atomic N adsorbed on amorphous SiO2 with 4.1 F per nm², coverage of 0.69 × 10¹⁴ cm⁻² by rev-vdW-DF2//r2SCAN+rVV10 (remark: not checked against measurements; distant slab atoms move, so it may depend on the cell's size; one small patch, and a learned potential made the glass; the surface is metastable, as it has a lower form; a bond of the surface opens) => adsorption energy (negative if bound) -1.15 eV, adsorption energy (against half a free N2 molecule) 4.01 eV
low-density amorphous InGaZnO₄ (5.24 g/cm³), O atom (bonded to 1 In and 2 Ga; 2.76 Å from the defect) at an O vacancy holding one H (charge -1; as H on metal; the missing O was bonded to 1 In, 1 Ga and 1 Zn; nearest metals Ga at 1.7 Å, Zn at 1.9 Å, Zn at 2.9 Å, In at 3.2 Å and In at 3.6 Å) by r2SCAN meta-GGA (remark: not checked against measurements; a learned potential made the glass; it may ionize in a larger cell; metals trap two of the electrons, and in HSE06 such forms are almost never as stable as charge +1; without the cell's charged background, about 0.2 eV higher per unit of positive charge; with the core hole its sign may differ) => initial-state O 1s binding-energy shift (relative to its element's mean in the defect-free film) -0.25 eV, initial-state O 1s binding-energy shift (relative to the same atom without the defect) -0.33 eV
single Mo adatom on the Ru(0001) surface alloy with 25 at.% Cr in the outermost layer by transition-state theory on PBEsol (remark: not checked against measurements; the added element's arrangement is assumed) => rate per path of hopping in the easiest direction (25 °C) 3.9 s⁻¹, rate per path of hopping in the easiest direction (100 °C) 970 s⁻¹, rate per path of hopping in the easiest direction (250 °C) 520000 s⁻¹, rate per path of hopping in the easiest direction (400 °C) 1.7e+07 s⁻¹
Al₂O₃ in the amorphous state, one Kr atom, at the bottleneck of one simulation cell, centered 1.73 Å from the nearest atom of the unperturbed glass, shortest guest–host contact Kr···O 2.57 Å by transition-state theory on r2SCAN+rVV10 (remark: not checked against measurements; a learned potential made the glass; bonds of the glass change; the gas only turns or shifts at the saddle; one of the path's saddles is unconfirmed, so the barrier may be too low; a lower path may be missing; uncertain by an order of magnitude or more; a real film may be far more permeable) => log10 of the permeability in mol/(m s Pa) (that cell's, dilute gas, 25 °C) -133.3, log10 of the permeability in mol/(m s Pa) (that cell's, dilute gas, 200 °C) -89.4, log10 of the permeability in mol/(m s Pa) (that cell's, dilute gas, 400 °C) -67.1
monoclinic HfO2 (space group P21/c), interstitial Li, charge +1 by DFT (PBEsol) => on-site force constant of Li (softest direction) 1.8 eV/Å², on-site force constant of Li (intermediate direction) 6.9 eV/Å², on-site force constant of Li (stiffest direction) 13.0 eV/Å²
4H-silicon carbide, defect pair of P at the Si position and O in an interstitial position (P_Si–Oᵢ), 4H polytype, charge 0, spin 1/2, on the hexagonal site of Si, about Cs symmetry, nucleus: C with 4 Si at 1.88 to 1.89 Å, 4.43 Å from the atom with the most spin, mean of 2 alike by HSE06 hybrid DFT (remark: this charge is never the stable one) => principal ¹³C hyperfine value (smallest in size) 17.5 MHz, principal ¹³C hyperfine value (middle in size) 17.6 MHz, principal ¹³C hyperfine value (largest in size) 20.3 MHz, core-polarization part of the isotropic ¹³C hyperfine coupling -0.43 MHz